Calculations on TiB (P21/m) with optB86b-vdW yield a density of states within about 0.4 eV of the Fermi energy of 0.588 states/eV per atom.

With MACE-MPA-0 (machine-learned potential), we obtain for CsCu2Cl2I (P2_1/m) a ΔE_f of -0.99 eV atom⁻¹.

Calculations on Ba4Sc4As3P (I4mm) with r2SCAN yield a mass per unit volume of 4.067 g/cm3, an avg. NN distance r_NN of 2.947 Å, a unit cell dimension a of 6.123 Å, a cell length c of 21.45 Å, a mean As–neighbor distance (4 nearest neighbors) of 2.775 Å and a mean P–neighbor distance (4 nearest neighbors) of 2.680 Å.

With HSE06+D3(BJ), we obtain for Ga2Te5 (Cmc21) (remark: doubtful) a harmonic mean of the directional hole effective masses of 0.400 m_e.